Computed values

Formula	Symmetry	Case	Functional	Remark	Result
bare W(110)	-	reaction HfCp(OMe)3 → C8H13HfO3* + H* (by C-H scission; HfCp(OMe)3 = (cyclopentadienyl)trimethoxohafnium) at a full inhibitor layer of aniline (bound by aniline → C6H6N* + ½ H2; 2.0 per nm²), less one molecule per cell,, 1.48 nm² cell, gas at 10 Pa	transition-state theory on rev-vdW-DF2//r²SCAN+rVV10	not checked against measurements; with estimated vibrations	log10 of the net rate per site in s⁻¹, ignoring competing reactions (150 °C) 4.1; log10 of the net rate per site in s⁻¹, ignoring competing reactions (250 °C) 4.1; log10 of the net rate per site in s⁻¹, ignoring competing reactions (350 °C) 4.1
oxygen vacancy with incorporated hydrogen near the interface between amorphous Al₂O₃ and the amorphous In₃GaZn₂O₈ beneath it	-	0.4 Å into the amorphous Al2O3 from interface 2	HSE06	one site in one model	net spin moment (charge state +1) 0.00 μB; length of the H atom's shortest bond, to Al (charge state +1) 1.621 Å; intrinsic atomic orbital (IAO) charge of the H atom (charge state +1) -0.26 e
platinum	Fm3̄m	in tension along [110], other stresses relaxed	RPBE	the same calculation in r2SCAN missed its lab check; sensitive to the electronic smearing	ideal tensile strength (first peak of the true stress) 1.97 GPa
Sn at the Σ7 (213̄0)[0001] STGB in hcp Ru	-	1.64 solute atoms per nm²	RPBE	the same calculation in r2SCAN missed its lab check	segregation energy from its most stable site in bulk Ru (negative if bound) (most stable site) -1.50 eV